Computed values

Crystal  Space group  Method  Calculated band gap [eV]
SnGeSi4  C222_1  PBE0  1.60